First-principles data

Calculations on Ca2N (R-3m, No. 166) with r2SCAN+D3(BJ) (remark: doubtful: it includes the strain energy of another functional's geometry) yield a heat of formation of -0.94 eV/atom.